Simulation summary

Sn2SiS2Se4 (P3m1, trigonal), at 2 GPa | rVV10 (remark: without LO-TO splitting) | highest Γ-point phonon frequency: 420 1/cm
CaGa2As2O7 (R32, rhombohedral) | r2SCAN+rVV10 | electron band mass: 1.45 m_0
Ta4NiAl (I422, tetragonal) | r2SCAN | N(E) within ~0.2 eV of E_F: 0.903 states/eV per atom | polarization-averaged intraband plasma energy: 3.186 eV | free-carrier plasma energy in the ab plane: 3.187 eV | unscreened plasma frequency along c: 3.184 eV | ρ × λ (directional average): 12.34 10⁻¹⁶ Ω m² | in-plane ρ_0 × λ (⊥ c): 11.87 10⁻¹⁶ Ω m²
Ca3GeF2 (Cmcm, orthorhombic), on the lattice of Ca3SnF2 | HSE06 | calculated minimum direct band gap: 1.089 eV
SrCd2PbTeSe3 (Pm, monoclinic) | PET-OMAD-S (machine-learned potential) | E_form: -0.81 eV/atom
GeSiO4 (Cmmm, orthorhombic) | PBEsol | frequency of the lowest Γ-point optical mode (negative values denote imaginary frequencies): 178.8 1/cm | orientation-averaged phonon thermal conductivity at 300 K: 47.42 W/(m·K) | lattice thermal conductivity (κ_xx + κ_yy + κ_zz)/3 at 300 K with one isotope per element: 49.62 W/(m·K)
RbScGeBr3Cl3 (P1, triclinic) | r2SCAN | volume: 33.8 Å³/atom
Pd8TeS (P-4, tetragonal) | r2SCAN | E_form: -0.22 eV/atom
In2SeBr4 (I4/mmm, tetragonal) | r2SCAN | volume: 34.9 Å³/atom
Cu2IrAg (P4/mmm, tetragonal) | HSE06 | N(E) within ~0.2 eV of E_F: 0.441 states/eV per atom
TaWMoRh (P4mm, tetragonal) | PET-OMat-S (machine-learned potential) (remark: without LO-TO splitting) | highest Γ-point phonon frequency: 238 1/cm
HfSn3S6Te2 (P3m1, trigonal) | optPBE-vdW | N(E) within ~0.4 eV of E_F: 0.237 states/eV per atom